DFT results

Task: estimate the r2SCAN result for BaIr$_{2}$P$_{2}$ (I4/mmm).
Answer: net transport spin polarization along the majority-spin direction 0.0 %

Q: What does r2SCAN+rVV10 give for Ti2Ga4Te (P4/nmm)?
A: The net transport spin polarization along the majority-spin direction is 0.0 %, the rms group velocity of electrons at the Fermi energy is 4.53 10⁵ m/s, the lowest Drude plasma frequency in any crystal direction is 2.17 eV, the ρ$_{0λ}$ is 18.8 10⁻¹⁶ Ω m², the minimum ρλ over the transport axes is 14.5 10⁻¹⁶ Ω m² and the resistivity times electron mean free path along the axis where the product is largest is 47.0 10⁻¹⁶ Ω m².

Q: What does r2SCAN give for A15 Nb$_{3}$Sb?
A: The net transport spin polarization along the majority-spin direction is 0.0 %, the lowest Drude plasma frequency in any crystal direction is 2.35 eV, the max. eigenvalue of the ω$_{p}$ tensor is 2.35 eV, the ρ$_{0λ}$ is 32.5 10⁻¹⁶ Ω m², the minimum ρλ over the transport axes is 32.5 10⁻¹⁶ Ω m² and the resistivity times electron mean free path along the axis where the product is largest is 32.5 10⁻¹⁶ Ω m².

Q: What does r2SCAN give for infinite-layer CaCuO$_{2}$?
A: The net transport spin polarization along the majority-spin direction is 0.0 %, the lowest Drude plasma frequency in any crystal direction is 0.59 eV, the max. eigenvalue of the ω$_{p}$ tensor is 5.28 eV, the ρ$_{0λ}$ is 18.6 10⁻¹⁶ Ω m², the minimum ρλ over the transport axes is 12.5 10⁻¹⁶ Ω m² and the resistivity times electron mean free path along the axis where the product is largest is 910.2 10⁻¹⁶ Ω m².

Q: What does r2SCAN give for MgAu2Al (Fm-3m)?
A: The net transport spin polarization along the majority-spin direction is 0.0 %, the lowest Drude plasma frequency in any crystal direction is 8.71 eV, the max. eigenvalue of the ω$_{p}$ tensor is 8.71 eV, the ρ$_{0λ}$ is 9.1 10⁻¹⁶ Ω m², the minimum ρλ over the transport axes is 9.1 10⁻¹⁶ Ω m² and the resistivity times electron mean free path along the axis where the product is largest is 9.1 10⁻¹⁶ Ω m².

Q: What does r2SCAN give for TiNiB (Cmcm)?
A: The net transport spin polarization along the majority-spin direction is 0.0 %.

Task: estimate the r2SCAN+rVV10 result for HfIn2SiTe (P4/nmm).
Answer: net transport spin polarization along the majority-spin direction 0.0 %, rms group velocity of electrons at the Fermi energy 8.27 10⁵ m/s, lowest Drude plasma frequency in any crystal direction 2.41 eV, ρ$_{0λ}$ 20.8 10⁻¹⁶ Ω m², minimum ρλ over the transport axes 15.6 10⁻¹⁶ Ω m² and resistivity times electron mean free path along the axis where the product is largest 62.0 10⁻¹⁶ Ω m²

Task: estimate the r2SCAN result for PaRuSn (P$\bar{6}$2m).
Answer: net transport spin polarization along the majority-spin direction 0.0 %, lowest Drude plasma frequency in any crystal direction 1.49 eV, max. eigenvalue of the ω$_{p}$ tensor 2.27 eV, ρ$_{0λ}$ 48.0 10⁻¹⁶ Ω m², minimum ρλ over the transport axes 31.4 10⁻¹⁶ Ω m² and resistivity times electron mean free path along the axis where the product is largest 65.3 10⁻¹⁶ Ω m²

Task: estimate the PBEsol result for LiCu$_{3}$S (P4/nmm).
Answer: net transport spin polarization along the majority-spin direction 0.0 % and ħω_p,max − ħω_p,min 2.84 eV

Task: estimate the r2SCAN result for B20 PtAl (P213).
Answer: net transport spin polarization along the majority-spin direction 0.0 %

Q: What does r2SCAN+rVV10 give for PrPt$_{6}$B$_{2}$ (P6/mmm)?
A: The net transport spin polarization along the majority-spin direction is 0.0 %, the rms group velocity of electrons at the Fermi energy is 7.95 10⁵ m/s, the lowest Drude plasma frequency in any crystal direction is 5.09 eV, the ρ$_{0λ}$ is 13.6 10⁻¹⁶ Ω m², the minimum ρλ over the transport axes is 13.4 10⁻¹⁶ Ω m² and the resistivity times electron mean free path along the axis where the product is largest is 13.9 10⁻¹⁶ Ω m².

Q: What does r2SCAN give for TaRe$_{2}$ (P$\bar{3}$m1)?
A: The net transport spin polarization along the majority-spin direction is 0.0 %, the lowest Drude plasma frequency in any crystal direction is 7.62 eV, the max. eigenvalue of the ω$_{p}$ tensor is 8.23 eV, the mean ρλ is 6.1 10⁻¹⁶ Ω m², the minimum ρλ over the transport axes is 5.8 10⁻¹⁶ Ω m² and the resistivity times electron mean free path along the axis where the product is largest is 6.9 10⁻¹⁶ Ω m².

Q: What does r2SCAN+rVV10 give for TaNb$_{5}$Te$_{4}$ (Cmmm)?
A: The net transport spin polarization along the majority-spin direction is 0.0 %, the rms group velocity of electrons at the Fermi energy is 5.49 10⁵ m/s, the lowest Drude plasma frequency in any crystal direction is 1.46 eV, the ρ$_{0λ}$ is 17.5 10⁻¹⁶ Ω m², the minimum ρλ over the transport axes is 12.2 10⁻¹⁶ Ω m² and the resistivity times electron mean free path along the axis where the product is largest is 106.6 10⁻¹⁶ Ω m².

Q: What does r2SCAN+rVV10 give for calcium diazenide (C2/c)?
A: The net transport spin polarization along the majority-spin direction is 0.0 %.

Q: What does r2SCAN give for Sr3Al2Ge2 (Immm)?
A: The net transport spin polarization along the majority-spin direction is 0.0 %.

Task: estimate the r2SCAN+rVV10 result for MoTeSe$_{2}$ (P$\bar{6}$m2).
Answer: net transport spin polarization along the majority-spin direction 0.0 %, rms group velocity of electrons at the Fermi energy 6.87 10⁵ m/s, lowest Drude plasma frequency in any crystal direction 0.79 eV, ρ$_{0λ}$ 18.1 10⁻¹⁶ Ω m², minimum ρλ over the transport axes 12.5 10⁻¹⁶ Ω m² and resistivity times electron mean free path along the axis where the product is largest 173.5 10⁻¹⁶ Ω m²

Q: What does r2SCAN give for gamma′-tetrairon nitride (Pm$\bar{3}$m)?
A: The net transport spin polarization along the majority-spin direction is 29 %.

Task: estimate the r2SCAN+rVV10 result for Y5Ru2 (C2/c).
Answer: net transport spin polarization along the majority-spin direction 0.0 %, rms group velocity of electrons at the Fermi energy 2.03 10⁵ m/s, lowest Drude plasma frequency in any crystal direction 1.56 eV, ρ$_{0λ}$ 33.9 10⁻¹⁶ Ω m², minimum ρλ over the transport axes 29.3 10⁻¹⁶ Ω m² and resistivity times electron mean free path along the axis where the product is largest 43.1 10⁻¹⁶ Ω m²

Q: What does r2SCAN give for RhIr$_{3}$B (R3m)?
A: The net transport spin polarization along the majority-spin direction is 0.0 %, the lowest Drude plasma frequency in any crystal direction is 5.29 eV, the max. eigenvalue of the ω$_{p}$ tensor is 7.45 eV, the ρ$_{0λ}$ is 6.3 10⁻¹⁶ Ω m², the minimum ρλ over the transport axes is 5.4 10⁻¹⁶ Ω m² and the resistivity times electron mean free path along the axis where the product is largest is 9.5 10⁻¹⁶ Ω m².

Q: What does r2SCAN give for full-Heusler LiRh$_{2}$Si?
A: The net transport spin polarization along the majority-spin direction is 0.0 %, the lowest Drude plasma frequency in any crystal direction is 6.74 eV, the max. eigenvalue of the ω$_{p}$ tensor is 6.74 eV, the ρ$_{0λ}$ is 10.4 10⁻¹⁶ Ω m², the minimum ρλ over the transport axes is 10.4 10⁻¹⁶ Ω m² and the resistivity times electron mean free path along the axis where the product is largest is 10.4 10⁻¹⁶ Ω m².

Q: What does r2SCAN give for LaIrSi$_{2}$ (Cmcm)?
A: The net transport spin polarization along the majority-spin direction is 0.0 %.

Task: estimate the r2SCAN+rVV10 result for Ba$_{2}$Hg (I4/mmm).
Answer: net transport spin polarization along the majority-spin direction 0.0 %, rms group velocity of electrons at the Fermi energy 4.62 10⁵ m/s, lowest Drude plasma frequency in any crystal direction 3.29 eV, ρ$_{0λ}$ 18.4 10⁻¹⁶ Ω m², minimum ρλ over the transport axes 16.7 10⁻¹⁶ Ω m² and resistivity times electron mean free path along the axis where the product is largest 23.0 10⁻¹⁶ Ω m²

Q: What does r2SCAN+rVV10 give for LiCaSi$_{2}$ (Pnma)?
A: The net transport spin polarization along the majority-spin direction is 0.0 %, the rms group velocity of electrons at the Fermi energy is 4.33 10⁵ m/s, the lowest Drude plasma frequency in any crystal direction is 2.12 eV, the ρ$_{0λ}$ is 27.0 10⁻¹⁶ Ω m², the minimum ρλ over the transport axes is 15.9 10⁻¹⁶ Ω m² and the resistivity times electron mean free path along the axis where the product is largest is 46.7 10⁻¹⁶ Ω m².

Q: What does r2SCAN give for Sc$_{4}$Sn$_{3}$ (I$\bar{4}$3d)?
A: The net transport spin polarization along the majority-spin direction is 0.0 %, the lowest Drude plasma frequency in any crystal direction is 0.70 eV, the max. eigenvalue of the ω$_{p}$ tensor is 0.70 eV, the ρ$_{0λ}$ is 221.7 10⁻¹⁶ Ω m², the minimum ρλ over the transport axes is 221.7 10⁻¹⁶ Ω m² and the resistivity times electron mean free path along the axis where the product is largest is 221.7 10⁻¹⁶ Ω m².